Simulation summary

Ti4ZnRh in P4/nmm, +1.5% uniaxial strain along [110], other dimensions held by r2SCAN -> electronic density of states near the Fermi level (within about 0.4 eV) 0.661 states/eV per atom, energy relative to the unstrained structure 1.982 meV atom⁻¹, σ (uniaxial, tension positive) 3.466 GPa
CoFe3Ni4 in P4/mmm by SCAN+rVV10 -> electronic density of states near the Fermi level (within about 0.2 eV) 0.714 states/eV per atom, spin polarisation of the electronic states near the Fermi level -62.56 %, largest local magnetic moment (spin contribution) 2.907 μB
PdPt2SbTe in #11 by r2SCAN -> volume 20.4 Å³ per atom
cubic potassium fluorosilicate in #225 by PBEsol (remark: doubtful) -> hole effective mass (harmonic mean over directions) 5.448 mₑ
NaAlSe2 in #122, +1.6% [110] uniaxial strain, lateral dimensions fixed by r2SCAN -> computed VBM–CBM gap 3.28 eV
Ba2UCuO6 in #87 by PBEsol+SOC -> largest local magnetic moment (spin contribution) 0.529 μB, highest atom-resolved orbital moment m_L in absolute value 0.150 μB
Cr6InSi in Pm-3, -1% biaxial strain in the (001) plane by r2SCAN -> volume 12.3 Å³ per atom
Tl2Ga2S3Te in #6 by revPBE0 -> computed direct gap E_g,dir 1.660 eV